Calculated properties

Crystal & Case & Theory & Remark & A$_{iso}$(¹¹⁵In) [MHz] & Axial component of the ¹¹⁵In hyperfine tensor, (A∥ − a$_{iso}$)/2 [MHz] \\
\hline
bixbyite In$_2$O$_3$ & Tc substitutional on In, charge +2, spin 1, on the In site with 6 O at a mean 2.19 Å, about C2 symmetry, nucleus: In with 6 O at 2.12 to 2.31 Å, 3.38 Å from the atom with the most spin, mean of 2 alike & PBEsol on HSE06 geometries & the isotropic part lacks core polarization & 131 & 3.37 \\